PET-OMat-S (machine-learned potential) predicts that CsLiCoF4 (P4/mmm) (remark: not the ground state) has a lowest zone-center optical phonon frequency (negative if imaginary) of -64.29 cm⁻¹.
revPBE+D3 predicts that hexagonal LaCl3 (P63/m) has a lowest zone-center optical phonon frequency (negative if imaginary) of 82.71 cm⁻¹.